| formula | space group | case | method | remark | result |
|---|---|---|---|---|---|
| Rb3Sc3TeSe5 | Cm | - | r2SCAN meta-GGA | doubtful | electron band mass 0.70 m_e |
| Ta10PdPt | C2/m | - | r2SCAN meta-GGA | - | average distance from Pd to its 14 nearest neighbors 3.010 angstrom; average distance from Pt to its 14 nearest neighbors 3.011 angstrom |
| NaLiMg2I6 | Cm | - | PET-MAD-S 1.6 (machine-learned potential) | - | enthalpy of formation -1.4 eV atom⁻¹ |
| Ba2AgAuSb2 | P-6m2 | - | HSE06 hybrid DFT | doubtful: it includes the strain energy of another functional's geometry | enthalpy of formation -1.0 eV atom⁻¹ |
| Fr2K3I2Br3 | C2/m | - | DFT (PBEsol) | without LO-TO splitting | ω_max(Γ) 148 cm⁻¹ |
| YSF | Pnma | at the lattice parameters of LaSF | HSE06 hybrid DFT | - | calculated bandgap 3.9 eV |
| Ge3Si2C | P3m1 | +1% biaxial strain in the (10-10) plane | r2SCAN meta-GGA | - | electronic density of states near the Fermi level (within about 0.2 eV) 0.064 states/eV per atom; total energy per atom referenced to zero strain 2.424 meV atom⁻¹; half-trace of the in-plane stress tensor (compression negative) 2.095 GPa |
| Ba2MnZn2As2O2 | I4/mmm | -0.5% (001) biaxial strain | r2SCAN+rVV10 | - | electronic density of states near the Fermi level (within about 0.2 eV) 0.055 states/eV per atom; spin polarization near the Fermi level 40.03 %; largest on-site spin moment 4.149 μ_B; total energy per atom referenced to zero strain 0.515 meV atom⁻¹; half-trace of the in-plane stress tensor (compression negative) -0.874 GPa |